Simulation summary

At the DFT (LDA) level, a neutral oxygen vacancy (site 1 of 3) in Cd5ZnO6 in #164 (36-atom cell, from the pure elements) (remark: doubtful: it includes the strain energy of another functional's geometry) shows a formation enthalpy of 3.72 eV. At the PET-OMat-S (machine-learned potential) level, a neutral titanium vacancy in tausonite (strontium titanate) (35-atom cell, from the pure elements) shows a formation enthalpy of 14.55 eV. At the DFT (LDA) level, a neutral P-on-Cl antisite in Ba2PCl in R-3m (28-atom cell, from the pure elements) shows a formation enthalpy of 4.46 eV. According to DFT-PBEsol, a neutral Ge vacancy in Ti2Pt2GeSi in R3m (24-atom cell, from the pure elements) has a formation enthalpy of 4.01 eV. At the PET-OMat-S (machine-learned potential) level, a neutral silicon vacancy (site 8 of 8) in GeSi2 in #156 (48-atom cell, Ge-rich) shows a formation enthalpy of 2.57 eV. At the DFT-r2SCAN level, neutral antisite germanium on the silicon sublattice (next to 2 C) in Si4C3Ge in #38 (32-atom cell, from the pure elements) shows a formation enthalpy of 1.06 eV. According to LAK, neutral antisite silicon on the carbon sublattice in CSi5 in #187 (36-atom cell, C-rich) (remark: doubtful: it includes the strain energy of another functional's geometry) has a formation enthalpy of -1.94 eV. At the SCAN level, a neutral Si vacancy (site 4 of 7) in GeSi7 in Pm (32-atom cell, Ge-rich) (remark: doubtful: it includes the strain energy of another functional's geometry) shows a formation enthalpy of 4.54 eV. According to DFT-r2SCAN, a neutral nitrogen vacancy in Hf3CN2 in #164 (24-atom cell, from the pure elements) (remark: doubtful) has a formation enthalpy of 3.89 eV. At the DFT-PBEsol level, neutral antisite gallium on the aluminum sublattice (site 2 of 4) in ordered Ga0.2Al0.8Sb in #160 (40-atom cell, from the pure elements) shows a formation enthalpy of 0.03 eV. At the PET-OMat-S (machine-learned potential) level, a neutral yttrium vacancy in yttrium scandate in #161 (30-atom cell, from the pure elements) shows a formation enthalpy of 12.73 eV. According to DFT-r2SCAN, a neutral antimony vacancy (site 1 of 2) in SbNiO3 in #146 (40-atom cell, from the pure elements) (remark: doubtful) has a formation enthalpy of 1.63 eV. According to r2SCAN+D3(BJ), a neutral S vacancy (site 2 of 5) in W2MoS5Te in Cm (27-atom cell, from the pure elements) has a formation enthalpy of 3.33 eV. At the MACE-MPA-0+D3(BJ) (machine-learned potential) level, a neutral H vacancy (site 2 of 2) in H2CdGeO4 in Pm (32-atom cell, from the pure elements) shows a formation enthalpy of 2.03 eV. According to AM05, a neutral Ba vacancy in BaZrO3 in P4/mmm (under +1.5% of biaxial strain in the (001) plane, 30-atom cell, from the pure elements) (remark: doubtful: it includes the strain energy of another functional's geometry) has a formation enthalpy of 8.50 eV. At the PET-OMAD-S+D3(BJ) (machine-learned potential) level, a neutral selenium vacancy (site 4 of 7) in ordered GaSe0.875S0.125 in #156 (48-atom cell, from the pure elements) shows a formation enthalpy of 2.66 eV. At the r2SCAN+D4 level, a neutral P vacancy (next to 3 Al and 1 Ga) in AlGa3N2P2 in P3m1 (under +2.4% of biaxial strain in the (0001) plane, 32-atom cell, from the pure elements) shows a formation enthalpy of 3.15 eV. According to r2SCAN+D3(BJ)-ATM, neutral antisite tellurium on the titanium sublattice in a sheet of TiSTe (under +3% of biaxial strain in its plane, 36-atom cell, from the pure elements) (remark: doubtful: it includes the strain energy of another functional's geometry) has a formation enthalpy of 4.36 eV. According to WC, a neutral Sn vacancy in Sn2GeSiO8 in Cmmm (24-atom cell, from the pure elements) (remark: doubtful: it includes the strain energy of another functional's geometry) has a formation enthalpy of 9.37 eV. At the DFT (LDA) level, neutral antisite carbon on the nitrogen sublattice in Zr4Al2CN in #164 (32-atom cell, from the pure elements) (remark: doubtful: it includes the strain energy of another functional's geometry) shows a formation enthalpy of 2.35 eV. According to PET-OMAD-S (machine-learned potential), neutral antisite lithium on the indium sublattice in Li3InGa in #160 (35-atom cell, from the pure elements) has a formation enthalpy of 0.56 eV. At the DFT-PBE level, neutral antisite vanadium on the tantalum sublattice (site 1 of 2) in Ta2NbVN4 in #8 (24-atom cell, from the pure elements) shows a formation enthalpy of 0.17 eV. At the AM05 level, a neutral titanium vacancy (site 2 of 2) in Ti4HgPbC2 in #187 (32-atom cell, from the pure elements) (remark: doubtful: it includes the strain energy of another functional's geometry) shows a formation enthalpy of 4.71 eV. According to MACE-MPA-0 (machine-learned potential), neutral antisite tellurium on the zinc sublattice in HgZnSeTe in #160 (28-atom cell, from the pure elements) has a formation enthalpy of 1.55 eV. At the DFT-PBEsol level, a neutral selenium vacancy in a sheet of gallium selenide (36-atom cell, Se-rich) shows a formation enthalpy of 2.79 eV. At the DFT (LDA) level, a neutral sulfur vacancy (site 1 of 4) in TaMo3S8 in #25 (24-atom cell, from the pure elements) (remark: doubtful: it includes the strain energy of another functional's geometry) shows a formation enthalpy of 3.99 eV. According to DFT-PBE, a neutral germanium vacancy (next to 2 Ge and 2 Si) in ordered Si0.5Ge0.5 in #119 (30-atom cell, Si-rich) (remark: doubtful: it includes the strain energy of another functional's geometry) has a formation enthalpy of 2.70 eV. At the GFN1-xTB (tight binding) level, a neutral copper interstitial in face-centered cubic copper (27-atom cell, from the pure elements) shows a formation enthalpy of 2.22 eV. According to PET-OMat-S (machine-learned potential), a neutral calcium interstitial in Ca2ZnN2 in #139 (25-atom cell, from the pure elements) has a formation enthalpy of 2.84 eV. At the optB88-vdW level, a neutral Zr vacancy in ZrTi2N3 in P-3m1 (24-atom cell, from the pure elements) (remark: doubtful: it includes the strain energy of another functional's geometry) shows a formation enthalpy of 2.50 eV. According to PBE+D3(BJ), neutral antisite silicon on the tin sublattice (next to 1 Ge and 3 Si) in SnGeSi in #156 (36-atom cell, from the pure elements) (remark: doubtful: it includes the strain energy of another functional's geometry) has a formation enthalpy of 0.04 eV. At the DFT-PBEsol level, a neutral nitrogen vacancy in wurtzite boron nitride (48-atom cell, N-rich) (remark: doubtful: it includes the strain energy of another functional's geometry) shows a formation enthalpy of 8.12 eV.